DFT results

Mn2ZnC, (11-20) film, about 8 Å thick (on the ordered crystal's own axes), with Fe for the outermost Mn | GGA-PBEsol | density of states within about 0.2 eV of the Fermi level: 0.752 states/eV per atom | spin polarisation near the Fermi level: -29.42 % | largest spin moment on one atom: 1.862 μB
W2RuNi, film with its surfaces parallel to the (100) planes, ~8 Å thick ({110} of the parent tetragonal lattice), outermost Ni replaced by Ir | vdW-DF3-opt2 | density of states within about 0.2 eV of the Fermi level: 1.019 states/eV per atom